First-principles data

compound; case; theory; shortest Rh-C separation between the reactant's central atom and its leaving ligand [Å]; maximum Rh–C bond distance to the dissociating ligand in the undissociated reactant [Å]; total Wiberg-Mayer bond order to the leaving ligand; QTAIM charge of the leaving ligand in the reactant [e]; ΔE_elec for dissociation into unrelaxed fragments [kJ mol⁻¹]
the gas-phase reaction Rh(MeCp)(C4H6) → Rh(MeCp) + butadiene; C4H6: butadiene; PBE0-D3(BJ); 2.092; 2.124; 1.86; -0.27; 521
gas-phase reaction Rh(C5Me5)(CO)2 → Rh(CO)2 + C5Me5; -; PBE0-D3(BJ); 2.224; 2.281; 0.93; -0.11; 406
gas-phase reaction Rh(allyl)(C2H4)2 → Rh(C2H4)2 + allyl; -; PBE0-D3(BJ); 2.133; 2.169; 1.21; -0.17; 352